| Crystal | Space group | Case | Theory | Mean density of states in a window of roughly ±0.4 eV centred on EF [states/eV per atom] |
|---|---|---|---|---|
| MgAuIn | P-62m, hexagonal | neutral antisite Au on the Mg sublattice, 27-atom supercell | r²SCAN+rVV10 | 0.295 |
| IrCo5Al6 | Cmmm, orthorhombic | - | HISS | 0.227 |
| TiVN | P3m1, trigonal | - | DFT-PBEsol | 0.564 |
| Ba2Pd4AuSn3 | P-4m2, tetragonal | - | DFT-r2SCAN | 0.508 |
| La2Ir4AlSn3 | P-4m2, tetragonal | neutral antisite Al on the Ir sublattice (site 3 of 3), 30-atom supercell | DFT-HSE06 | 0.407 |
| Nb5BGe3 | P63/mcm, hexagonal | - | rev-vdW-DF2 | 0.493 |
| ScHf3N4 | Pm-3m | - | LAK | 0.273 |
| HfPtAl | P-62m, hexagonal | Co on the Pt site (next to 3 Al and 6 Hf), site fraction 1/9 | rMS-RPBEl | 0.360 |